First-principles data

When MgPbO3 (R3c, no. 161) is calculated with GW (G0W0@PBE), the calculated minimum vertical band gap is 1.600 eV.